Computed values

CsNaNiP2 (space group Cmcm)
functional: r2SCAN meta-GGA
mean atomic volume: 23.9 Å³ per atom